Simulation summary

r2SCAN+SOC run on WTa2HfSi2 [Fmm2, No. 42], Al_Si defect, 1 in every 12 substituted (remark: doubtful: it includes the strain energy of another functional's geometry) finished: substitution energy = 1.04 eV
DFT-PBEsol run on ordered In0.5Ga0.5Te, Ni_In defect in a sheet, 1 in every 9 substituted (remark: doubtful) finished: substitution energy = 1.56 eV
r2SCAN+D3(BJ) run on IrTi3Zr2 [R-3m, No. 166], Ta_Zr defect, 1 in every 8 substituted finished: substitution energy = 0.34 eV
TM run on In3Y2LaTe6 [C2/m, No. 12], Bi_Te defect (site 2 of 2), 1 in every 18 substituted (remark: doubtful: it includes the strain energy of another functional's geometry) finished: substitution energy = 1.47 eV
hybrid DFT (HSE06) run on Al5Cu2Ag3 [Cm, No. 8], Si_Al defect (next to 1 Ag, 6 Al and 5 Cu), 1 in every 15 substituted finished: substitution energy = 0.80 eV
DFT-PBEsol run on SnGa3Ni4Sr2 [C222, No. 21], Tl_Ga defect (4-fold site), 1 in every 9 substituted finished: substitution energy = 0.80 eV
DFT (r2SCAN) run on Y4CuSn8 [Pmm2], La substituting for Y (site 2 of 4), 1 in 8 finished: substitution energy = -0.06 eV
r2SCAN+rVV10 run on FrTl3I4 [Cmmm], Pb substituting for Tl (site 1 of 2), 1 in 12 (remark: doubtful: it includes the strain energy of another functional's geometry) finished: substitution energy = 1.57 eV